Simulation summary

## rhombohedral Nb3Mo3Al2 [R32]
DFT-r2SCAN results
total magnetic moment per atom: 0.00 μB per atom

## rhombohedral Ba3Mn2RuO9 [R3m]
r2SCAN+U results
total magnetic moment per atom: 0.00 μB per atom

## In4PS3 [I4/mmm]
r2SCAN+rVV10 results
total magnetic moment per atom: 0.00 μB per atom

## Zr2TaGe2 [P4/mbm]
DFT-r2SCAN results
total magnetic moment per atom: 0.00 μB per atom

## trigonal Ca2(CN2)F2 [P-3m1]
r2SCAN+rVV10 results
total magnetic moment per atom: 0.00 μB per atom

## rhombohedral Ba2Hf7O16 [R-3]
DFT-HSE06 results
total magnetic moment per atom: 0.00 μB per atom

## Ba2La2O5 [Pnma]
DFT-HSE06 results
total magnetic moment per atom: 0.00 μB per atom

## NdAlO3 perovskite [R-3c]
DFT-r2SCAN results
remark: 4f moments left out
total magnetic moment per atom: 0.00 μB per atom

## orthorhombic Th3Si2S [Immm]
DFT-r2SCAN results
total magnetic moment per atom: 0.00 μB per atom

## tetragonal ZrHg [P4/mmm]
DFT-r2SCAN results
remark: the magnetic order is undecided
total magnetic moment per atom: 0.00 μB per atom

## orthorhombic SrRh2Ga3 [Cmcm]
DFT-r2SCAN results
total magnetic moment per atom: 0.00 μB per atom

## Ce3GeTe2 [C2/m]
DFT-r2SCAN results
remark: the magnetic order is undecided
total magnetic moment per atom: 0.19 μB per atom